First-principles data

## Cd2SSe (#166), lattice parameters set to Sn2SSe values
GGA-PBEsol results
average vF: 3.252 10⁵ m/s

## Heusler InCo2Fe, 9 GPa
r²SCAN results
average vF: 5.076 10⁵ m/s
maximum atom-resolved spin moment: 2.959 Bohr magnetons

## HfTiSi2 (Cmmm), at 20 GPa
GGA-PBEsol results
remark: doubtful
average vF: 4.784 10⁵ m/s

## MoWN2 (#156), (10-10) plane strained biaxially by +2%
rVV10 results
remark: doubtful
average vF: 3.371 10⁵ m/s

## Cd (Fm-3m)
r2SCAN+D3(BJ) results
remark: doubtful
average vF: 14.94 10⁵ m/s

## BiCuAgPd (#156), lattice parameters set to PdAgCuIn values
GGA-PBEsol results
remark: doubtful
average vF: 7.788 10⁵ m/s

## TiTaRu2 (P4/mmm), -0.5% biaxial strain in the (001) plane
GGA-PBE results
average vF: 3.358 10⁵ m/s

## delta-TaN
GGA-PBEsol results
average vF: 10.14 10⁵ m/s